Simulation summary

Q: What does r²SCAN give for TaPt6Al (P4/mmm)?
A: The Al NQCC (absolute value) is 0.566 MHz and the highest nuclear quadrupole resonance frequency of aluminum is 0.170 MHz.

Q: What does r²SCAN give for TiPdZn$_6$ (Amm2, orthorhombic)?
A: The Pd NQCC (absolute value) is 31.6 MHz and the highest nuclear quadrupole resonance frequency of palladium is 9.19 MHz.

Q: What does r²SCAN give for Ca$_2$PtCuN (P4/mmm, tetragonal)?
A: The Cu NQCC (absolute value) is 52.2 MHz, the highest nuclear quadrupole resonance frequency of copper is 26.1 MHz, the zz component of the N electric-field-gradient tensor in its principal axis system is 3.63 ×10²¹ V/m², the EFG asymmetry (N) is 0.00, the N NQCC (absolute value) is 1.80 MHz and the highest nuclear quadrupole resonance frequency of nitrogen is 1.35 MHz.

Q: What does r²SCAN give for LaNiGe$_3$ (Cmmm, orthorhombic)?
A: The Ni NQCC (absolute value) is 18.1 MHz and the highest nuclear quadrupole resonance frequency of nickel is 9.05 MHz.

Task: estimate the r²SCAN result for Sc$_6$RuGa$_2$ (P-62m, hexagonal).
Answer: Ga NQCC (absolute value) 36.8 MHz and highest nuclear quadrupole resonance frequency of gallium 18.4 MHz

Task: estimate the r²SCAN result for Ni$_2$PtCu$_2$Ga$_2$ (C2/m, monoclinic).
Answer: Cu NQCC (absolute value) 12.0 MHz, highest nuclear quadrupole resonance frequency of copper 6.08 MHz, zz component of the Ga electric-field-gradient tensor in its principal axis system -2.24 ×10²¹ V/m², EFG asymmetry (Ga) 0.78, Ga NQCC (absolute value) 9.28 MHz and highest nuclear quadrupole resonance frequency of gallium 5.09 MHz

Q: What does r²SCAN give for Pd$_4$Au$_3$Ge (I4/mmm, tetragonal)?
A: The Ge NQCC (absolute value) is 16.4 MHz and the highest nuclear quadrupole resonance frequency of germanium is 2.73 MHz.

Q: What does r²SCAN give for Au2PdAl (Cmcm)?
A: The Al NQCC (absolute value) is 5.65 MHz and the highest nuclear quadrupole resonance frequency of aluminum is 1.69 MHz.